Simulation summary

According to r2SCAN, InBiS2 (indium bismuth sulfide) (R-3m) (+2.4% (0001) biaxial strain) has a V/N of 26.8 Å³/atom.
At the PBEsol level, CdSbSe2I (C2/m) shows a calculated bandgap of 1.11 eV.
According to MACE-MPA-0 (machine-learned potential), Ti3VNi4 (P4/mmm) has a min. optical phonon freq. at Γ (imag. as negative) of 77.20 1/cm.
According to PBEsol, CrAg3Te4 (chromium silver telluride) (Ima2) has a net spin moment of 0.29 μ_B/atom.
According to PBEsol, Hf3TaMn4 (P4/mmm) has a unit cell dimension a of 3.092 angstrom, a c-axis lattice parameter of 12.40 angstrom, a theoretical density of 13.11 g cm⁻³ and a ⟨dNN⟩ of 2.665 angstrom.
At the PBEsol level, VGe2 (I4/mmm) shows a V/N of 14.3 Å³/atom.
According to HSEsol, Be2Zn3Se2Te3 (R3m) has a calculated bandgap of 1.98 eV.
At the LDA level, Hf3In2 intermetallic (R-3m) (0.5 GPa) shows a V/N of 20.4 Å³/atom.
At the PBEsol level, ZrIr6Al intermetallic (P4/mmm) (uniaxial [001] strain of -1%) shows an average DOS within approximately ±0.2 eV of the Fermi level of 0.836 states/eV per atom, an elastic strain energy of 0.969 meV atom⁻¹ and an axial stress under uniaxial loading (tensile positive) of -2.330 GPa.
According to PET-OMat-S (machine-learned potential), cupric iodide (CuI2) (C2/m) (remark: doubtful: it includes the strain energy of another functional's geometry) has a ΔEf of -0.23 eV per atom.
At the PBEsol level, Ba2Zn7Sn intermetallic (P-4m2) (keeping the Ba2Zn7Al lattice) shows an average DOS within approximately ±0.2 eV of the Fermi level of 0.684 states/eV per atom.
According to PET-OMat-S (machine-learned potential), CoAl2SO8 (Cmmm) (-0.8% (001) biaxial strain) has a V/N of 8.6 Å³/atom.
At the PBEsol level, La2FeIr4Si3 (lanthanum iron iridium silicide) (P-4m2) (remark: not the ground state) shows a theoretical density of 11.46 g cm⁻³, a ⟨dNN⟩ of 2.575 angstrom, a unit cell dimension a of 4.143 angstrom, a c-axis lattice parameter of 10.02 angstrom and a d_avg (Si site to first-shell neighbours) of 2.435 angstrom.
At the PET-OMat-S (machine-learned potential) level, VCu3 intermetallic (Fm-3m) shows a B0 of 158 GPa.
At the MACE-MPA-0 (machine-learned potential) level, YZnAsO (P4/nmm) shows an elastic constant C44 of 24.34 GPa, a Voigt-Reuss-Hill Poisson ratio ν_VRH of 0.317, a longitudinal sound velocity vl (polycrystalline) of 4.883 km/s, a polycrystalline shear wave velocity of 2.526 km/s and a θD from the mean sound velocity of 325.1 K.
At the r2SCAN level, SnSi8C (R3m) shows a unit cell dimension a of 3.788 angstrom, a c-axis lattice parameter of 46.89 angstrom, a theoretical density of 3.038 g cm⁻³, a ⟨dNN⟩ of 2.248 angstrom, a shortest center-to-vertex distance in the Si coordination polyhedron of 1.885 angstrom and a largest Si–ligand distance in the first coordination shell of 2.574 angstrom.